Calculated properties

According to MACE-MPA-0 (machine-learned potential), Au incorporated on the Ir sublattice (Au(Ir)) in Ir3Y5 (space group P63/mcm) (1 out of 12) has a substitution energy of 0.2 eV.
According to OFR2, Nb incorporated on the Hf sublattice (Nb(Hf)) (site 2 of 4) in Hf4S5Se3 (space group P3m1) (1 out of 12) (remark: doubtful: it includes the strain energy of another functional's geometry) has a substitution energy of 2.2 eV.
According to r2SCAN+rVV10, Ni incorporated on the Hg sublattice (Ni(Hg)) in stannite HgCu2GeS4 (1 out of 4) has a substitution energy of -0.2 eV.
According to MS1, Cl incorporated on the F sublattice (Cl(F)) (site 1 of 3) in BiNiF5 (space group C2/c) (1 out of 20) (remark: not the ground state; doubtful: it includes the strain energy of another functional's geometry) has a substitution energy of 2.2 eV.
According to mBEEF, Cd incorporated on the Sn sublattice (Cd(Sn)) (site 2 of 3) in Sn4IrRh3Ba2 (space group P-4m2) (1 out of 16) (remark: doubtful: it includes the strain energy of another functional's geometry) has a substitution energy of 0.8 eV.
According to r²SCAN, O incorporated on the B sublattice (O(B)) in Ru7B3 (space group P63mc) (1 out of 12) has a substitution energy of 1.3 eV.
At the r²SCAN level, In incorporated on the Al sublattice (In(Al)) (next to 3 P and 1 Si) in AlSiP (space group P3m1) (1 out of 18) shows a substitution energy of 0.7 eV.
At the HSE06 level, S incorporated on the O sublattice (S(O)) (3-fold site) in SnBi12O20 (space group I23) (1 out of 20) shows a substitution energy of 1.7 eV.
According to HSE06, Y incorporated on the Sc sublattice (Y(Sc)) (site 3 of 3) in InSc3N4 (space group Cmmm) (1 out of 12) (remark: doubtful: it includes the strain energy of another functional's geometry) has a substitution energy of 0.8 eV.
According to r2SCAN+D3(BJ)-ATM, Sc incorporated on the Sn sublattice (Sc(Sn)) in ilmenite-type SnCaO3 (1 out of 8) has a substitution energy of -2.2 eV.
According to SCAN+rVV10, Ru incorporated on the Ir sublattice (Ru(Ir)) in Pt2Ir (space group P-3m1) (1 out of 9) (remark: doubtful: it includes the strain energy of another functional's geometry) has a substitution energy of -0.4 eV.
At the HSE06+D3(BJ) level, O incorporated on the S sublattice (O(S)) (site 2 of 6) in ScAs3S6 (space group P21/m) (1 out of 24) (remark: doubtful: it includes the strain energy of another functional's geometry) shows a substitution energy of -0.9 eV.
At the LDA level, Nb incorporated on the Hf sublattice (Nb(Hf)) in PdHfSi (space group Pnma) (1 out of 8) (remark: doubtful: it includes the strain energy of another functional's geometry) shows a substitution energy of 0.8 eV.
According to PBEsol, Cu incorporated on the Zn sublattice (Cu(Zn)) in ZnMg2S2Se (space group Cmc21) (1 out of 8) has a substitution energy of 2.0 eV.
According to PBEsol, Se incorporated on the Te sublattice (Se(Te)) (6-fold site) in a sheet of As4S3Te3 (1 out of 6) has a substitution energy of -0.5 eV.
At the PBEsol level, Si incorporated on the Ge sublattice (Si(Ge)) in Ni2YGeP (space group I4mm) (1 out of 5) shows a substitution energy of -0.5 eV.
At the MACE-MPA-0 (machine-learned potential) level, S incorporated on the Cl sublattice (S(Cl)) in PuCs2Cl6 (space group P-3m1) (1 out of 18) shows a substitution energy of 2.4 eV.
At the PBEsol level, B incorporated on the Be sublattice (B(Be)) in CdBeSe2 (space group Pmn21) (1 out of 8) shows a substitution energy of 3.5 eV.
According to HSE06, Cd substituting for Zn (site 4 of 4) in MgZn2O3 (space group Pm) (1 in 16) (remark: doubtful: it includes the strain energy of another functional's geometry) has a substitution energy of 1.2 eV.
At the optB86b-vdW level, Pb incorporated on the Zr sublattice (Pb(Zr)) in ZrLaN2 (space group R-3m) (1 out of 7) (remark: doubtful: it includes the strain energy of another functional's geometry) shows a substitution energy of 5.9 eV.
At the PBEsol level, Mo substituting for Ta in Ti5Ta (space group P-62m) (1 in 6) shows a substitution energy of 0.2 eV.
According to rev-vdW-DF2, Si incorporated on the Ga sublattice (Si(Ga)) (10-fold site) in Ga4Ir2Sc (space group R-3m) (1 out of 16) (remark: doubtful: it includes the strain energy of another functional's geometry) has a substitution energy of -0.4 eV.
At the r²SCAN level, Ag substituting for Cu (next to 2 Al, 8 Cu and 2 Ni) in NiCu6Al (space group P4/mmm) (1 in 24) shows a substitution energy of 0.7 eV.
At the rMS-RPBEl level, P incorporated on the C sublattice (P(C)) in AuNb4SiC2 (space group P-6m2) (1 out of 8) (remark: doubtful: it includes the strain energy of another functional's geometry) shows a substitution energy of 1.2 eV.
According to PET-OMAD-S (machine-learned potential), Hg substituting for Ga (4-fold site) in Ca2AgGa3Al4 (space group C222) (1 in 9) has a substitution energy of 0.1 eV.
According to PBEsol, Rh substituting for Ti in ilmenite NiTiO3 (space group R-3) (1 in 8) (remark: not the ground state) has a substitution energy of 6.8 eV.
At the LDA level, In incorporated on the Si sublattice (In(Si)) in Hf4SiN2 (space group Cmcm) (1 out of 4) (remark: doubtful: it includes the strain energy of another functional's geometry) shows a substitution energy of 1.9 eV.
At the r2SCAN+D3(BJ) level, As incorporated on the N sublattice (As(N)) (next to 2 Sc and 3 Y) in Sc2YN3 (space group Cmcm) (1 out of 18) shows a substitution energy of 3.5 eV.
At the HSE06 level, Mo incorporated on the Ti sublattice (Mo(Ti)) in MnTaTi2 (space group P4/mmm) (1 out of 16) shows a substitution energy of 0.4 eV.
According to r2SCAN+SOC, Ge substituting for Sn in Zr3SnN (space group Cmcm) (1 in 6) (remark: doubtful: it includes the strain energy of another functional's geometry) has a substitution energy of -0.5 eV.
According to HSE06, Pb incorporated on the Sn sublattice (Pb(Sn)) in SnGe2Si5 (space group Amm2) (1 out of 4) (remark: doubtful: it includes the strain energy of another functional's geometry) has a substitution energy of 0.8 eV.
At the PET-OMAD-S (machine-learned potential) level, Lu incorporated on the Y sublattice (Lu(Y)) in PtRhYSi2 (space group Cmme) (1 out of 6) shows a substitution energy of 0.5 eV.